DFT results

| crystal | symmetry | method | Eg,dir − Eg (HSE06+SOC) [eV] |
|---|---|---|---|
| CuAgO₂ | C2/m | HSE06 with spin-orbit coupling | 0.37 |